* CaCl6Sn2 (space group P42/mnm, No. 136), face: (0 0 1): r²SCAN+rVV10, with faces that PET-OMat relaxed and DFT didn't E_f of a 5 nm particle (ML-relaxed slabs, no DFT relaxation) -1.653 eV atom⁻¹
* Cr3O12Tl2 (100) surface (space group Pbcn, No. 60), on: cation: r²SCAN+U adsorption energy of H2O at a cation site -1.14 eV, adsorption energy of NH3 at a cation site -1.63 eV, H2O adsorption energy minus NH3 adsorption energy on a metal/metalloid cation 0.48 eV
* germanium(IV) sulfide (001) surface (space group I-42d, No. 122): r2SCAN meta-GGA E_surf 0.08 J/m2
* NiHfF7 (space group P212121): r²SCAN+rVV10 E_form -3.11 eV atom⁻¹